Relaxed structures from a DFT study of these cases:
- the reaction Al(py)* + pyridine(g) → Al(py)2* (py = pyridine) at a top Al atom (originally bonded to 5 F) on α-AlF3(11-20)
- the reaction Al(py)2* + 3 F* → Al vacancy + AlF3(py)2(g) (py = pyridine) at a top Al atom (originally bonded to 5 F) on α-AlF3(11-20)
- the reaction Al* + 3 F* → Al vacancy + AlF3(g) at a top Al atom (originally bonded to 5 F) on α-AlF3(11-20)
- the reaction Al* + 3 F* + 2 pyridine(g) → Al vacancy + AlF3(py)2(g) (py = pyridine) at a top Al atom (originally bonded to 5 F) on α-AlF3(11-20)
- the vacancy left by removing a top Al atom (originally bonded to 5 F) and 3 F on α-AlF3(11-20)
- the etch reaction AlF3(s) + 2 pyridine(g) → AlF3(py)2(g) (py = pyridine) of bulk AlF3 (R-3c)
- a top Al atom (originally bonded to 5 F) carrying 1 py (py = pyridine) on α-AlF3(11-20)
- a top Al atom (originally bonded to 5 F) carrying 2 py (py = pyridine) on α-AlF3(11-20)

They can include metastable forms and reference structures, such as a clean host or a free molecule. Learned potentials proposed many of the starting structures, and made any amorphous part.

A slab (Al32C10F96H10N2), relaxed in r2SCAN+rVV10 with the first 20 atoms held:
150
Lattice="11.8504 0 0 4.3882 11.694 0 0 0 30" pbc="T T F"
F 0.965 1.328 6.005
F 8.915 1.521 6.021
F 5.028 4.251 6.005
F 12.96 4.435 6.013
F 9.062 7.156 6.022
F 5.164 7.356 6.008
F 13.143 10.1 6.006
F 9.213 10.267 6
F 6.961 2.878 6.901
F 11.018 5.801 6.902
F 15.077 8.724 6.902
F 7.287 11.648 6.902
Al 1.901 1.391 7.354
Al 7.961 1.445 7.357
Al 5.964 4.315 7.354
Al 12.016 4.366 7.356
Al 10.017 7.234 7.358
Al 4.225 7.288 7.354
Al 8.283 10.21 7.353
Al 14.081 10.161 7.354
F 12.879 2.876 7.973
F 5.095 5.803 7.971
F 9.159 8.727 7.974
F 13.209 11.647 7.973
F 6.49 0.766 8.116
F 3.363 2.072 8.131
F 10.554 3.688 8.14
F 7.419 4.979 8.149
F 2.765 6.623 8.146
F 11.491 7.921 8.108
F 6.82 9.521 8.134
F 15.539 10.839 8.157
F 5.379 3.421 8.748
F 1.325 0.497 8.757
F 8.548 2.329 8.764
F 12.602 5.26 8.753
F 9.417 6.348 8.763
F 4.798 8.179 8.761
F 13.503 9.268 8.758
F 8.871 11.104 8.751
F 3.071 4.353 9.214
F 11.194 10.197 9.215
F 10.862 1.414 9.255
F 7.101 7.246 9.252
Al 12.072 8.704 9.644
Al 10.294 11.681 9.65
Al 3.954 2.863 9.664
Al 9.973 2.903 9.673
Al 7.99 5.757 9.677
Al 14.026 5.829 9.668
Al 6.217 8.737 9.678
Al 16.159 11.635 9.693
F 4.934 1.42 10.117
F 8.992 4.336 10.129
F 13.029 7.263 10.121
F 5.265 10.184 10.139
F 10.637 8.081 10.515
F 7.311 0.618 10.558
F 2.56 2.253 10.587
F 11.373 3.517 10.595
F 3.543 6.446 10.639
F 7.641 9.374 10.554
F 14.754 10.996 10.605
F 6.62 5.152 10.652
F 4.583 3.718 11.12
F 13.408 4.974 11.13
F 12.692 9.543 11.141
F 9.689 10.818 11.131
F 0.574 0.781 11.166
F 9.346 2.066 11.162
F 8.612 6.601 11.158
F 5.566 7.9 11.163
F 6.996 2.912 11.625
F 11.002 5.785 11.56
F 7.341 11.683 11.61
F 15.027 8.693 11.672
Al 7.919 1.444 12.043
Al 10.042 7.234 11.984
Al 8.267 10.214 12.028
Al 2.001 1.441 12.116
Al 5.945 4.285 12.129
Al 12.016 4.373 12.062
Al 4.167 7.265 12.134
Al 14.099 10.169 12.063
F 12.892 2.894 12.523
F 5.079 5.795 12.547
F 9.127 8.696 12.465
F 13.2 11.652 12.475
F 6.474 0.9 12.943
F 11.454 7.842 12.869
F 6.832 9.596 12.905
F 3.362 2.088 13.029
F 10.611 3.783 13.023
F 15.518 10.705 13.016
F 7.338 4.891 13.14
F 2.818 6.688 13.161
F 12.596 5.224 13.519
F 1.376 0.543 13.565
F 8.524 2.164 13.599
F 5.318 3.457 13.552
F 9.515 6.447 13.552
F 4.838 8.118 13.601
F 13.476 9.447 13.619
F 11.109 10.205 13.581
F 8.819 10.964 13.572
F 10.898 1.385 13.743
F 7.066 7.175 13.971
Al 11.956 8.796 14.248
F 3.068 4.478 14.305
Al 10.28 11.672 14.319
Al 9.984 2.816 14.353
Al 8.148 5.784 14.426
Al 6.323 8.792 14.37
Al 16.173 11.619 14.37
Al 13.902 5.873 14.641
Al 3.924 2.822 14.705
F 12.888 7.355 14.748
F 8.998 4.253 14.809
F 4.891 1.278 14.914
F 5.294 10.17 14.872
F 2.496 2.22 15.404
H 4.944 5.672 15.5
F 11.073 8.748 15.649
F 7.451 9.08 15.555
F 11.349 11.633 15.586
H 11.171 6.131 15.725
F 10.721 2.746 15.828
F 15.289 11.556 15.767
N 3.296 6.839 15.933
F 4.694 3.594 16.019
F 8.059 6.127 16.049
C 4.604 6.546 16.042
N 12.923 5.141 16.215
C 11.645 5.491 16.456
H 13.603 8.039 16.626
C 14.667 7.863 16.67
C 5.465 7.29 16.833
H 2.735 4.098 16.891
H 6.506 7.009 16.891
C 1.705 4.354 17.105
C 4.974 8.392 17.522
C 3.619 8.67 17.452
C 10.96 5.08 17.58
H 9.93 5.386 17.705
H 15.028 9.51 17.97
H 5.645 9.016 18.099
C 12.924 3.892 18.245
C 11.61 4.26 18.489
H 1.618 3.248 18.921
H 11.095 3.905 19.373

A slab (Al32C10F96H10N2), relaxed in r2SCAN+rVV10 with the first 20 atoms held:
150
Lattice="11.8504 0 0 4.3882 11.694 0 0 0 30" pbc="T T F"
F 0.965 1.328 6.005
F 8.915 1.521 6.021
F 5.028 4.251 6.005
F 12.96 4.435 6.013
F 9.062 7.156 6.022
F 5.164 7.356 6.008
F 13.143 10.1 6.006
F 9.213 10.267 6
F 6.961 2.878 6.901
F 11.018 5.801 6.902
F 15.077 8.724 6.902
F 7.287 11.648 6.902
Al 1.901 1.391 7.354
Al 7.961 1.445 7.357
Al 5.964 4.315 7.354
Al 12.016 4.366 7.356
Al 10.017 7.234 7.358
Al 4.225 7.288 7.354
Al 8.283 10.21 7.353
Al 14.081 10.161 7.354
F 12.881 2.878 7.973
F 5.097 5.802 7.971
F 9.154 8.725 7.972
F 13.208 11.647 7.975
F 6.488 0.758 8.109
F 3.358 2.063 8.15
F 7.429 4.996 8.122
F 11.483 7.91 8.145
F 6.819 9.531 8.134
F 15.543 10.844 8.127
F 10.556 3.701 8.152
F 2.771 6.611 8.159
F 1.316 0.494 8.743
F 8.54 2.337 8.762
F 5.369 3.428 8.759
F 12.601 5.256 8.757
F 9.435 6.347 8.764
F 4.803 8.178 8.76
F 13.503 9.264 8.753
F 8.872 11.102 8.753
F 10.847 1.424 9.224
F 3.062 4.336 9.247
F 7.119 7.268 9.236
F 11.189 10.179 9.228
Al 10.302 11.67 9.644
Al 3.948 2.846 9.675
Al 9.967 2.91 9.674
Al 8.004 5.778 9.657
Al 14.015 5.818 9.684
Al 6.219 8.748 9.675
Al 12.091 8.706 9.682
Al 16.133 11.631 9.663
F 4.945 1.415 10.116
F 8.973 4.342 10.126
F 13.048 7.259 10.138
F 5.258 10.19 10.127
F 7.331 0.597 10.535
F 2.573 2.246 10.641
F 11.337 3.519 10.645
F 6.587 5.159 10.557
F 3.549 6.423 10.641
F 10.679 8.065 10.58
F 7.635 9.388 10.565
F 14.74 11 10.575
F 0.536 0.808 11.097
F 13.371 4.969 11.148
F 9.695 10.828 11.137
F 9.342 2.075 11.156
F 4.566 3.684 11.168
F 8.621 6.615 11.15
F 5.584 7.892 11.153
F 12.736 9.556 11.153
F 6.939 2.868 11.548
F 2.982 0.014 11.615
F 10.97 5.762 11.646
F 15.068 8.698 11.666
Al 7.924 1.435 12.015
Al 5.988 4.306 12.031
Al 10.035 7.234 12.047
Al 8.275 10.224 12.034
Al 1.904 1.379 12.101
Al 11.989 4.361 12.123
Al 4.18 7.261 12.113
Al 14.169 10.204 12.103
F 12.879 2.88 12.538
F 5.105 5.774 12.516
F 9.158 8.727 12.47
F 13.211 11.673 12.493
F 6.486 0.861 12.909
F 7.428 4.864 12.928
F 6.859 9.649 12.941
F 11.464 7.788 12.964
F 15.564 10.793 12.986
F 2.84 6.651 13.148
F 3.251 2.055 13.156
F 10.639 3.778 13.174
F 1.301 0.499 13.473
F 8.421 2.27 13.546
F 5.424 3.518 13.594
F 12.66 5.204 13.561
F 9.453 6.49 13.605
F 4.834 8.059 13.593
F 13.51 9.378 13.577
F 11.18 10.182 13.625
F 8.856 10.956 13.598
F 7.137 7.263 13.69
F 10.815 1.445 13.94
F 3.123 4.389 14.242
Al 7.974 5.792 14.314
Al 6.292 8.764 14.339
Al 12.031 8.76 14.305
Al 10.343 11.627 14.303
Al 4.066 2.833 14.495
Al 9.823 2.826 14.456
Al 13.984 5.863 14.645
Al 16.123 11.645 14.618
F 4.978 1.335 14.802
F 8.992 4.419 14.833
F 13.009 7.358 14.861
F 5.317 10.123 14.863
H 14.859 8.639 15.446
F 14.779 10.955 15.395
H 1.222 3.11 15.521
F 6.963 5.683 15.627
F 7.233 8.691 15.705
F 11.109 8.724 15.681
F 11.273 11.637 15.663
F 0.656 0.817 15.855
N 3.483 6.658 15.918
F 9.951 2.52 16.073
F 3.711 2.928 16.119
C 3.558 7.993 16.115
N 13.052 5.068 16.227
C 12.813 3.751 16.352
H 4.085 4.793 16.591
C 4.186 5.859 16.742
H 12.875 6.937 17.108
C 4.32 8.554 17.121
C 12.697 5.881 17.246
H 4.334 9.632 17.214
H 12.09 2.132 17.504
C 12.256 3.198 17.492
C 4.986 6.354 17.754
C 5.057 7.722 17.953
C 12.121 5.403 18.402
H 5.554 5.659 18.358
C 11.907 4.036 18.535
H 5.683 8.139 18.731
H 11.846 6.101 19.181
H 11.46 3.633 19.435

A slab (Al32C10F96H10N2), relaxed in r2SCAN+rVV10 with the first 20 atoms held:
150
Lattice="11.8504 0 0 4.3882 11.694 0 0 0 30" pbc="T T F"
F 0.965 1.328 6.005
F 8.915 1.521 6.021
F 5.028 4.251 6.005
F 12.96 4.435 6.013
F 9.062 7.156 6.022
F 5.164 7.356 6.008
F 13.143 10.1 6.006
F 9.213 10.267 6
F 6.961 2.878 6.901
F 11.018 5.801 6.902
F 15.077 8.724 6.902
F 7.287 11.648 6.902
Al 1.901 1.391 7.354
Al 7.961 1.445 7.357
Al 5.964 4.315 7.354
Al 12.016 4.366 7.356
Al 10.017 7.234 7.358
Al 4.225 7.288 7.354
Al 8.283 10.21 7.353
Al 14.081 10.161 7.354
F 12.878 2.876 7.973
F 5.095 5.803 7.971
F 9.159 8.727 7.974
F 13.209 11.647 7.973
F 6.49 0.767 8.117
F 3.364 2.074 8.13
F 10.553 3.687 8.138
F 2.765 6.623 8.146
F 11.492 7.922 8.107
F 6.82 9.52 8.134
F 7.417 4.978 8.153
F 15.539 10.838 8.156
F 5.38 3.422 8.75
F 1.324 0.496 8.755
F 8.546 2.329 8.765
F 12.603 5.26 8.753
F 9.415 6.348 8.763
F 4.798 8.178 8.762
F 13.505 9.269 8.758
F 8.872 11.104 8.751
F 3.073 4.354 9.214
F 11.196 10.199 9.215
F 10.859 1.412 9.253
F 7.098 7.243 9.254
Al 12.074 8.706 9.643
Al 3.955 2.864 9.665
Al 9.973 2.902 9.672
Al 7.988 5.755 9.681
Al 14.027 5.83 9.668
Al 6.216 8.736 9.678
Al 16.158 11.634 9.692
Al 10.295 11.682 9.65
F 4.934 1.42 10.117
F 8.992 4.335 10.13
F 13.03 7.264 10.121
F 5.265 10.183 10.139
F 10.637 8.084 10.511
F 7.309 0.62 10.563
F 2.558 2.253 10.582
F 11.375 3.516 10.588
F 3.543 6.446 10.641
F 7.642 9.371 10.551
F 14.754 10.995 10.606
F 6.622 5.151 10.662
F 4.583 3.717 11.124
F 13.41 4.974 11.128
F 12.692 9.544 11.141
F 9.69 10.818 11.131
F 0.571 0.782 11.161
F 9.345 2.067 11.163
F 8.614 6.601 11.159
F 5.564 7.9 11.165
F 6.994 2.913 11.636
F 11.004 5.787 11.555
F 7.34 11.68 11.6
F 15.026 8.692 11.675
Al 7.919 1.445 12.048
Al 10.046 7.237 11.979
Al 8.267 10.214 12.024
Al 2 1.438 12.109
Al 5.941 4.283 12.14
Al 12.017 4.371 12.054
Al 4.166 7.264 12.137
Al 14.099 10.169 12.064
F 12.894 2.893 12.518
F 9.129 8.697 12.462
F 13.201 11.652 12.478
F 5.077 5.794 12.553
F 11.457 7.848 12.863
F 6.832 9.596 12.901
F 6.475 0.904 12.951
F 3.365 2.083 13.018
F 10.612 3.776 13.009
F 15.519 10.703 13.018
F 7.335 4.887 13.151
F 2.816 6.686 13.163
F 12.588 5.223 13.514
F 9.525 6.453 13.548
F 1.377 0.534 13.552
F 8.528 2.167 13.603
F 5.309 3.459 13.566
F 4.84 8.115 13.605
F 13.476 9.447 13.62
F 11.108 10.207 13.587
F 8.817 10.964 13.568
F 10.904 1.385 13.74
F 7.076 7.179 13.964
Al 11.956 8.797 14.248
Al 9.993 2.817 14.348
F 3.052 4.469 14.298
Al 10.274 11.673 14.323
Al 8.159 5.791 14.42
Al 6.327 8.793 14.368
Al 16.179 11.618 14.369
Al 13.892 5.867 14.639
Al 3.899 2.81 14.703
F 12.883 7.352 14.745
F 9.025 4.267 14.799
F 4.874 1.272 14.916
F 5.3 10.17 14.872
F 2.46 2.204 15.375
H 4.93 5.647 15.501
F 7.455 9.078 15.553
F 11.339 11.64 15.592
H 11.159 6.136 15.721
F 11.078 8.751 15.653
F 10.724 2.743 15.826
F 15.293 11.556 15.765
N 3.289 6.824 15.932
F 4.637 3.57 16.04
F 8.059 6.122 16.044
C 4.596 6.526 16.039
N 12.906 5.137 16.21
C 11.629 5.493 16.451
H 13.602 8.034 16.622
C 14.666 7.855 16.664
C 5.463 7.273 16.822
H 2.711 4.084 16.886
H 6.503 6.988 16.878
C 1.683 4.347 17.101
C 3.623 8.664 17.438
C 4.978 8.382 17.505
C 10.943 5.087 17.576
H 9.914 5.397 17.701
H 15.037 9.509 17.951
H 5.653 9.008 18.074
C 12.901 3.89 18.241
C 11.589 4.265 18.487
H 1.593 3.244 18.917
H 11.073 3.915 19.372
